Simulation summary

Ga2SnBi2 (#139) was studied in r²SCAN+rVV10, where its unscreened Drude plasma frequency ħω_p equals 7.77 eV, its unscreened plasma energy (minimum over polarisation directions) equals 7.34 eV, its lowest-energy plasmon equals 14.10 eV, its localised surface plasmon Q factor (−ε1/ε2) for 633 nm light equals 1.3, its αs (opaque sample) equals 18 % and its daylight transmittance of a 10 nm film equals 12 %. Within r²SCAN+U, VAsO2Cl (#11) is found to have a volume of 15.4 A^3/atom. PmTmCl3 (#12) was studied in HSE06 hybrid DFT (remark: 4f levels left out), where its calculated Eg equals 1.14 eV. Ba3SrCo4O12 (#6) was studied in r²SCAN+U, where its E_f equals -1.95 eV atom⁻¹. Within r²SCAN+rVV10, AgS2O6Cl2 (#2) is found to have an E_f of -0.97 eV atom⁻¹. Within r2SCAN meta-GGA, Ti2NbPd (#123) is found to have a resistivity–mean free path product along the worst axis of 15.0 ×10⁻¹⁶ Ω m². CsZnScF6 (#74) was studied in r2SCAN meta-GGA, where its volume equals 16.7 A^3/atom. Within r²SCAN+rVV10, SrAg2BiSb (#129) is found to have a Sr 4d partial density of states at the Fermi level per eV per Sr atom of 0.14, an Ag 4d partial density of states at the Fermi level per eV per Ag atom of 0.059, a Bi 6s partial density of states at the Fermi level per eV per Bi atom of 0.046, a Bi 6p partial density of states at the Fermi level per eV per Bi atom of 0.45, a Sb 5s partial density of states at the Fermi level per eV per Sb atom of 0.010 and a Sb 5p partial density of states at the Fermi level per eV per Sb atom of 0.37. Within r2SCAN meta-GGA, TaV2W3 (#123) is found to have an ε″ (interband, 0.5 eV) of 39, an ε″ (interband, 0.75 eV) of 26, an ε″ (interband, 1 eV) of 26, an ε″ (interband, 1.25 eV) of 23, an ε″ (interband, 1.5 eV) of 24 and an ε″ (interband, 2 eV) of 22. RbAgFe2Br8 (#147) was studied in HSE06 hybrid DFT, where its calculated Eg equals 2.45 eV. LaNi2Au3 (Imm2) was studied in HSE06 hybrid DFT, where its calculated Eg^SOC equals 0.00 eV. NaCeIrH6 (#216) was studied in r2SCAN meta-GGA, where its color coordinate L* equals 46, its a* value equals 12, its b* coordinate in CIELAB colour space equals 15 and its chroma in the CIE L*a*b* colour space equals 19. ordered Hf0.75Zr0.25Zn2 (#156) was studied in r2SCAN meta-GGA, where its Drude plasma energy ħΩ_p equals 3.15 eV, its rms band velocity at the Fermi level equals 3.92 ×10⁵ m/s, its ρλ equals 21.3 ×10⁻¹⁶ Ω m², its smallest intraband plasma frequency equals 2.98 eV, its ωp,max equals 3.24 eV and its ρ × λ (best axis) equals 20.8 ×10⁻¹⁶ Ω m². C16H24MgN2O8 (#2) was studied in HSE06 hybrid DFT, where its calculated Eg equals 4.72 eV. Within r²SCAN+rVV10, La4IrS3 (#65) is found to have a mean Bader atomic volume of lanthanum of 22.2 Å3, a mean Bader atomic volume of iridium of 33.1 Å3 and a mean Bader atomic volume of sulfur of 28.6 Å3. Ca2Au5Al2 (#123) was studied in r2SCAN meta-GGA, where its Fermi-level density of states equals 0.33 per eV per atom. Within r²SCAN+rVV10 shifted to the HSE06 gap, C6H16Cl4N2Pb (P21/c) is found to have a refractive index n at 589 nm for polarisation normal to (100) of 1.76, a refractive index nb at 589 nm of 1.77 and a refractive index along the c axis at 589 nm of 1.80. Within r²SCAN+U, MgMo2O4 (Cm) is found to have a mean Bader atomic volume of magnesium of 5.0 Å3, a mean Bader atomic volume of molybdenum of 12.3 Å3 and a mean Bader atomic volume of oxygen of 13.0 Å3. Within r2SCAN meta-GGA, FeOTe (Cmmm) is found to have a resistivity–mean free path product along the worst axis of 216 ×10⁻¹⁶ Ω m². Sc2OsTl (#123) was studied in r2SCAN meta-GGA, where its average Bader charge of Sc equals 1.52 e, its average Bader charge of Os equals -2.05 e and its average Bader charge of Tl equals -0.99 e. YScAl3Si2 (#8) was studied in r2SCAN meta-GGA, where its stiffness coefficient c11 equals 200 GPa, its stiffness coefficient c12 equals 53.6 GPa, its stiffness coefficient c13 equals 35.4 GPa, its stiffness coefficient c22 equals 181 GPa, its stiffness coefficient c23 equals 66.9 GPa and its stiffness coefficient c33 equals 178 GPa. LaAl2AmO6 (Imm2) was studied in r2SCAN meta-GGA, where its volume equals 10.8 A^3/atom. Sr4FeNbO8 (#65) was studied in r²SCAN+U, where its convex hull distance ΔE_hull equals 0.0 meV per atom and its D_calc equals 5.26 g/cc. Ag4SeF2 (#43) was studied in r2SCAN meta-GGA, where its Fermi-level density of states equals 0.009 per eV per atom.